First-principles data

- brookite TiO2 (Pbca), +1.6% uniaxial strain along [001]: GFN1-xTB (tight binding) computed energy gap 2.06 eV; vs measured: unstrained TiO2 (brookite, Pbca): band gap 3.2 eV (approximate)
- TiSnPtS6 (P3m1), +5.4% shear strain between [1-100] and [11-20]: CAM-B3LYP computed Eg (direct) 3.641 eV